First-principles data

According to DFT (PBEsol), interstitial C at the asymmetric 33.6° grain boundary (-2 -13 5)/(-3 -3 2) (Σ33) in bcc Mo (site ranked 72 of 76 from the most stable by a learned potential, 0.72 solute atoms per nm²) (remark: not checked against measurements) has a solute segregation energy with respect to the most stable solute site in bulk Mo (negative for attraction) of 0.04 eV.